First-principles data

W5Si3-type Cr5Si3 (100) surface, spin-paired calculation | DFT (PBEsol) | E_surf 2.5 J m⁻²
Y2Zn3Si (112) surface (Pmc21) | RPBE | adsorption energy of intact N2 (RPBE) -0.10 eV
NaYMgWO6 (010) surface (Pc) | DFT (r2SCAN) | E_surf 1.2 J m⁻²
Ti5Re11 (Pm-3m) | DFT (r2SCAN) | bulk modulus 301 GPa